First-principles data

Calculations on YFeIr (Imma, No. 74) with r2SCAN yield an Y 4d orbital occupancy per atom of 2.2, an occupied Y 4d band center relative to the Fermi level of -2.52 eV, a Fe 3d orbital occupancy per atom of 6.6, an occupied Fe 3d band center relative to the Fermi level of -2.89 eV, an Ir 5d orbital occupancy per atom of 8.1 and an occupied Ir 5d band center relative to the Fermi level of -2.87 eV. Calculations on BaRh2GeP (I4mm) with r2SCAN yield a Ba 5p orbital occupancy per atom of 6.0, an occupied Ba 5p band center relative to the Fermi level of -14.30 eV, a Rh 4d orbital occupancy per atom of 8.3, an occupied Rh 4d band center relative to the Fermi level of -3.49 eV, a Ge 4s orbital occupancy per atom of 1.6 and an occupied Ge 4s band center relative to the Fermi level of -9.07 eV. With r2SCAN, we obtain for Sr6IrAu2 (Pnnm) an Ir 5d orbital occupancy per atom of 9.0, an occupied Ir 5d band center relative to the Fermi level of -1.64 eV, an Au 5d orbital occupancy per atom of 9.9 and an occupied Au 5d band center relative to the Fermi level of -4.74 eV. With r2SCAN, we obtain for V2RuC (R-3m, No. 166) a V 3d orbital occupancy per atom of 3.8, an occupied V 3d band center relative to the Fermi level of -2.88 eV, a Ru 4d orbital occupancy per atom of 7.3, an occupied Ru 4d band center relative to the Fermi level of -2.73 eV, a C 2p orbital occupancy per atom of 3.3 and an occupied C 2p band center relative to the Fermi level of -4.80 eV. Calculations on Cs2Zn3NpF12 (R-3m, No. 166) with r²SCAN+U yield a Cs 5p orbital occupancy per atom of 6.0, a mean energy of the filled cesium 5p states measured from the valence band edge of -6.84 eV, a Zn 3d orbital occupancy per atom of 9.9, a mean energy of the filled zinc 3d states measured from the valence band edge of -3.66 eV, a Np 6d orbital occupancy per atom of 1.2 and a mean energy of the filled neptunium 6d states measured from the valence band edge of -4.99 eV. With r2SCAN, we obtain for CsK2TaO4 (I-42m, No. 121) an O 2p orbital occupancy per atom of 5.0 and a mean energy of the filled oxygen 2p states measured from the valence band edge of -1.05 eV. Calculations on CeIrI (P-3m1, No. 164) with r²SCAN+rVV10 yield a Ce 5d orbital occupancy per atom of 1.9, an occupied Ce 5d band center relative to the Fermi level of -3.27 eV, a Ce 4f orbital occupancy per atom of 1.2, an occupied Ce 4f band center relative to the Fermi level of -0.37 eV, an Ir 5d orbital occupancy per atom of 8.0 and an occupied Ir 5d band center relative to the Fermi level of -3.00 eV. With r²SCAN+U, we obtain for Bi2NiCoO6 (P2_1/c, No. 14) a Bi 6s orbital occupancy per atom of 1.7, an occupied Bi 6s band center relative to the Fermi level of -8.67 eV, a Bi 6p orbital occupancy per atom of 1.2, an occupied Bi 6p band center relative to the Fermi level of -4.50 eV, a Ni 3d orbital occupancy per atom of 8.2 and an occupied Ni 3d band center relative to the Fermi level of -3.42 eV. With r2SCAN, we obtain for BaSnGeO5 (C2/c, No. 15) a Ge 4s orbital occupancy per atom of 0.5, a mean energy of the filled germanium 4s states measured from the valence band edge of -6.82 eV, a Ge 4p orbital occupancy per atom of 1.0, a mean energy of the filled germanium 4p states measured from the valence band edge of -3.61 eV, an O 2p orbital occupancy per atom of 5.1 and a mean energy of the filled oxygen 2p states measured from the valence band edge of -1.89 eV. Calculations on KBeAs (Pnma, No. 62) with r2SCAN yield a K 3p orbital occupancy per atom of 6.0, a mean energy of the filled potassium 3p states measured from the valence band edge of -14.55 eV, an As 4s orbital occupancy per atom of 1.4, a mean energy of the filled arsenic 4s states measured from the valence band edge of -9.95 eV, an As 4p orbital occupancy per atom of 4.0 and a mean energy of the filled arsenic 4p states measured from the valence band edge of -1.97 eV. With r2SCAN, we obtain for Rh5AuIn4 (P4/mmm, No. 123) a Rh 4d orbital occupancy per atom of 8.5, an occupied Rh 4d band center relative to the Fermi level of -2.24 eV, an Au 5d orbital occupancy per atom of 9.7, an occupied Au 5d band center relative to the Fermi level of -3.95 eV, an In 5s orbital occupancy per atom of 1.0 and an occupied In 5s band center relative to the Fermi level of -6.82 eV. Calculations on SrLa2Mg9 (R-3m, No. 166) with r2SCAN yield a La 5d orbital occupancy per atom of 2.8, an occupied La 5d band center relative to the Fermi level of -1.07 eV, a La 4f orbital occupancy per atom of 0.1 and an occupied La 4f band center relative to the Fermi level of -0.61 eV. With r2SCAN, we obtain for Fe5Zn2B2 (Cmce, No. 64) a Fe 3d orbital occupancy per atom of 6.8, an occupied Fe 3d band center relative to the Fermi level of -2.79 eV, a Zn 3d orbital occupancy per atom of 10, an occupied Zn 3d band center relative to the Fermi level of -7.48 eV, a B 2p orbital occupancy per atom of 2.8 and an occupied B 2p band center relative to the Fermi level of -5.18 eV. Calculations on Ca2PdAs (P2_1/m, No. 11) with r2SCAN yield a Pd 4d orbital occupancy per atom of 9.6, an occupied Pd 4d band center relative to the Fermi level of -2.75 eV, an As 4s orbital occupancy per atom of 1.8, an occupied As 4s band center relative to the Fermi level of -10.81 eV, an As 4p orbital occupancy per atom of 4.6 and an occupied As 4p band center relative to the Fermi level of -2.63 eV. With r2SCAN, we obtain for NiIrSi2 (Pmc21) a Ni 3d orbital occupancy per atom of 8.9, an occupied Ni 3d band center relative to the Fermi level of -2.74 eV, an Ir 5d orbital occupancy per atom of 8.1, an occupied Ir 5d band center relative to the Fermi level of -3.76 eV, a Si 3p orbital occupancy per atom of 2.8 and an occupied Si 3p band center relative to the Fermi level of -4.69 eV. With r²SCAN+U, we obtain for Bi4MnFe3O12 (P1, No. 1) a Fe 3d orbital occupancy per atom of 5.7, a mean energy of the filled iron 3d states measured from the valence band edge of -5.95 eV, an O 2p orbital occupancy per atom of 5.1 and a mean energy of the filled oxygen 2p states measured from the valence band edge of -3.11 eV. With r2SCAN, we obtain for BaGaH4I (C2/m, No. 12) a Ba 5p orbital occupancy per atom of 6.0, a mean energy of the filled barium 5p states measured from the valence band edge of -12.10 eV, a Ga 4s orbital occupancy per atom of 0.9, a mean energy of the filled gallium 4s states measured from the valence band edge of -6.29 eV, a Ga 4p orbital occupancy per atom of 2.0 and a mean energy of the filled gallium 4p states measured from the valence band edge of -2.05 eV. With r²SCAN+rVV10, we obtain for Pd3AuBi8 (R-3) a Pd 4d orbital occupancy per atom of 9.3, an occupied Pd 4d band center relative to the Fermi level of -3.49 eV, an Au 5d orbital occupancy per atom of 9.6, an occupied Au 5d band center relative to the Fermi level of -5.12 eV, a Bi 6s orbital occupancy per atom of 1.8 and an occupied Bi 6s band center relative to the Fermi level of -10.99 eV. With r²SCAN+rVV10, we obtain for CsTlB2Cl8 (R-3, No. 148) a Cs 5p orbital occupancy per atom of 6.0, a mean energy of the filled cesium 5p states measured from the valence band edge of -5.88 eV, a Tl 6s orbital occupancy per atom of 2.0, a mean energy of the filled thallium 6s states measured from the valence band edge of -2.68 eV, a Tl 6p orbital occupancy per atom of 0.7 and a B 2p orbital occupancy per atom of 2.1. With r²SCAN+rVV10, we obtain for Y2MnSe4 (Fd-3m, No. 227) an Y 4d orbital occupancy per atom of 1.8, a Mn 3d orbital occupancy per atom of 5.3, a mean energy of the filled manganese 3d states measured from the valence band edge of -2.71 eV, a Se 4p orbital occupancy per atom of 4.8 and a mean energy of the filled selenium 4p states measured from the valence band edge of -2.00 eV. Calculations on YbZr2Ru3 (P4/mmm, No. 123) with r2SCAN yield an Yb 5d orbital occupancy per atom of 2.1, an occupied Yb 5d band center relative to the Fermi level of -2.10 eV, an Yb 4f orbital occupancy per atom of 13.3, an occupied Yb 4f band center relative to the Fermi level of -1.26 eV, a Zr 4d orbital occupancy per atom of 2.9 and an occupied Zr 4d band center relative to the Fermi level of -2.53 eV. With r2SCAN, we obtain for SrCu6Si4 (P-6m2, No. 187) a Cu 3d orbital occupancy per atom of 9.7, an occupied Cu 3d band center relative to the Fermi level of -3.81 eV, a Si 3p orbital occupancy per atom of 3.4 and an occupied Si 3p band center relative to the Fermi level of -3.89 eV. Calculations on Ca5Sn2 (Cccm, No. 66) with r2SCAN yield a Sn 5s orbital occupancy per atom of 1.7, an occupied Sn 5s band center relative to the Fermi level of -7.09 eV, a Sn 5p orbital occupancy per atom of 4.5 and an occupied Sn 5p band center relative to the Fermi level of -1.63 eV. With r²SCAN+U, we obtain for Ba2BiCoO5 (Cmc2_1, No. 36) a Ba 5p orbital occupancy per atom of 5.9, a mean energy of the filled barium 5p states measured from the valence band edge of -11.20 eV, a Bi 6s orbital occupancy per atom of 1.7, a mean energy of the filled bismuth 6s states measured from the valence band edge of -8.34 eV, a Bi 6p orbital occupancy per atom of 1.5 and a mean energy of the filled bismuth 6p states measured from the valence band edge of -3.31 eV.